DFT results

| crystal | symmetry | theory | result |
|---|---|---|---|
| C20H20CoN2O8 | P-1 | r2SCAN+rVV10 | average on-site force constant of N 629 N/m; average on-site force constant of H 232 N/m; average on-site force constant of Co 184 N/m; average on-site force constant of C 803 N/m; average on-site force constant of O 460 N/m |
| cupric oxide | I4/m | DFT (r2SCAN) | average on-site force constant of Cu 213 N/m; average on-site force constant of O 186 N/m |
| Co2MnSn | Fm-3m | DFT (r2SCAN) | average on-site force constant of Co 157 N/m; average on-site force constant of Mn 144 N/m; average on-site force constant of Sn 217 N/m |
| TeSe2 | R-3m | r2SCAN+rVV10 | average on-site force constant of Te 93 N/m; average on-site force constant of Se 67 N/m |
| LiNH3I | Cmc21 | r2SCAN+rVV10 | average on-site force constant of Li 47 N/m; average on-site force constant of N 788 N/m; average on-site force constant of H 270 N/m; average on-site force constant of I 35 N/m |
| FeMg2BiO6 | R3 | r2SCAN+U | average on-site force constant of Bi 465 N/m; average on-site force constant of Mg 168 N/m; average on-site force constant of Fe 219 N/m; average on-site force constant of O 189 N/m |
| ordered inverse spinel zinc orthotitanate | - | DFT (r2SCAN) | average on-site force constant of Zn 149 N/m; average on-site force constant of Ti 312 N/m; average on-site force constant of O 200 N/m |
| Ga2Al3O8 | C2/m | DFT (r2SCAN) | average on-site force constant of Ga 300 N/m; average on-site force constant of Al 270 N/m; average on-site force constant of O 263 N/m |
| Ba4AgSb3O12 | Im-3m | DFT (r2SCAN) | average on-site force constant of Ag 120 N/m; average on-site force constant of Ba 90 N/m; average on-site force constant of Sb 519 N/m; average on-site force constant of O 159 N/m |
| Sn3GaHf5 | P63/mcm | DFT (r2SCAN) | average on-site force constant of Hf 153 N/m; average on-site force constant of Ga 164 N/m; average on-site force constant of Sn 148 N/m |
| Al4CdO7 | C2/c | DFT (r2SCAN) | average on-site force constant of Cd 140 N/m; average on-site force constant of Al 447 N/m; average on-site force constant of O 296 N/m |
| chalcopyrite zinc tin arsenide | - | r2SCAN+rVV10 | average on-site force constant of Zn 103 N/m; average on-site force constant of Sn 170 N/m; average on-site force constant of As 158 N/m |
| PbBiVO5 | P-1 | DFT (r2SCAN) | average on-site force constant of Pb 79 N/m; average on-site force constant of Bi 209 N/m; average on-site force constant of V 774 N/m; average on-site force constant of O 193 N/m |
| MnBi3Ag3Se8 | R-3m | r2SCAN+rVV10 | average on-site force constant of Ag 44 N/m; average on-site force constant of Bi 79 N/m; average on-site force constant of Mn 107 N/m; average on-site force constant of Se 69 N/m |
| CoZn2TeO6 | C2/c | r2SCAN+U | average on-site force constant of Zn 177 N/m; average on-site force constant of Co 182 N/m; average on-site force constant of Te 713 N/m; average on-site force constant of O 234 N/m |
| farringtonite-type cobalt phosphate | P21/c | r2SCAN+U | average on-site force constant of Co 190 N/m; average on-site force constant of P 995 N/m; average on-site force constant of O 344 N/m |